| Compound | Case | Method | Remark | ⁶⁷Zn NMR quadrupolar coupling parameter C_Q [MHz] |
|---|---|---|---|---|
| amorphous phase of InGaZnO4 (3 K/ps quench) | Zn atom (bonded to 5 O; 2.51 Å from the defect) at an O vacancy holding two H (charge +2; as one H on metal and a hydroxyl; the missing O was bonded to 1 In, 1 Ga and 1 Zn; nearest metals In at 2.0 Å, Ga at 2.0 Å, Zn at 2.5 Å, Zn at 2.9 Å and Ga at 2.9 Å) | HSE06 on r²SCAN geometries | such values missed their lab check; a learned potential made the glass | 11.8 |